Calculated properties

HSE06+D3(BJ)-ATM gives tetragonal Nb2LaAgO7 (#119) (P = 2.5 GPa) a calculated smallest direct gap of 2.169 eV.
PET-MAD-S 1.6+D3(BJ) (machine-learned potential) gives tetragonal GaInAg2S4 (#82) a bulk elastic modulus of 62 GPa.
LDA+U gives double perovskite WNiBa2O6 a net magnetic moment μ of 0.2 μB/atom.
PBE gives tetragonal Al2Ga4P3Sb3 (#115) an enthalpy of formation of -0.3 eV per atom.
PBE gives rhombohedral GaAlSc2O6 (#146) ((0001) plane strained biaxially by +3.6%, remaining dimensions unchanged) a me* of 0.53 m0.
PBE gives defect chalcopyrite Ga2ZnSe4 (#82) (shear strain of +2.25% between the [110] and [001] directions) a me* of 0.14 m0.
PBEsol predicts that orthorhombic NiRu2Si6 (#71) has an average volume per atom of 14 Å³/atom.
B3LYP predicts that tetragonal CsNaSe (#129) has a calculated bandgap of 2.6 eV.
MACE-MPA-0 (machine-learned potential) gives H2HgSiO4 (Pmc21) an average volume per atom of 9 Å³/atom.
LDA predicts that Ba2LaAl3O9 (P-3m1) has an enthalpy of formation of -3.2 eV per atom.
LDA gives NiIn2TiO6 (P-6m2) a density of states N(E) averaged over approximately EF ± 0.2 eV of 0.147 states/eV per atom.
PBEsol gives tetragonal Al4CuRu (#123) (shear strain of +6.75% between the [100] and [001] directions) an average nearest-neighbor distance ⟨dNN⟩ of 2.465 angstrom, a shortest Ru nearest-neighbour distance of 2.462 angstrom and a distance from ruthenium to the furthest atom in its first coordination sphere of 2.699 angstrom.
PBE predicts that cubic Ba4Se3O (#221) has an enthalpy of formation of -2.0 eV per atom.
LDA gives rhombohedral Ti2SrBaO6 (#160) an average volume per atom of 12 Å³/atom.
PBE gives monoclinic Li2CO3 (#12) a me* of 1.68 m0.
PBEsol predicts that monoclinic NbTi3Hf2N6 (#12) ((001)-plane biaxial strain: -2%) has a calculated bandgap of 0.0 eV.